DFT results

formula  system  functional  remark  result
aqueous-phase Si-N cleavage by HF + H3PO4 in Si(OH)F2-NHSiH3 (SiN cluster model)  associative route in 1 M pre-associated etchant with 3 extra explicit solvent waters, an alternative to the lowest-lying route located  ωB97M-V/SMD//B3LYP-D4  this method missed its lab check; rough, as a constrained structure stands in for a saddle; ωB97M-V's Si-N barriers are far below those from measured etch rates  ΔG‡ at 25 °C (maximum rise in G from the reactants or any prior minimum) 43.7 kJ/mol
Si–O bond cleavage in the low-k organosilicate cluster model Si(OSiH3)(CH3)2–OSiH3 by HF with HCl in aqueous solution  1 M pre-complexed etchant, +3 explicit H2O, associative route  ωB97M-V/SMD//B3LYP-D4  this method missed its lab check  ΔG‡ at 25 °C (maximum rise in G from the reactants or any prior minimum) 76.5 kJ/mol; log10 of the pseudo-first-order Eyring rate constant per bond in s⁻¹ at 25 °C and 1 mol/L preassociated etchant -0.6